When a sheet of phosphorus is calculated with GGA-PBEsol, the ionization potential is 4.93 eV.